Calculated properties

cubic Y2O3 (space group Ia-3), F on O's site next to interstitial H, charge 0, C1 symmetry; PBEsol at r2SCAN's lattice; shortest H–Y bond length at the defect (80-site supercell, single k-point): 2.185 angstrom; average F–Y bond length (2 bonds of the defect F, 80-site supercell, single k-point): 2.370 angstrom